Simulation summary

We ran r2SCAN+rVV10 with HSE06 band edges on the F_Se defect in cubic ordered Hg₀.₂₅Cd₀.₇₅Se in P4̄3m, no. 215 (under the most favorable growth conditions for the defect) and found that its formation energy at the VBM for charge state +1 is 0.24 eV, its formation energy at the VBM for charge state 0 is 1.30 eV and its formation energy at the VBM for charge state -1 is 2.65 eV.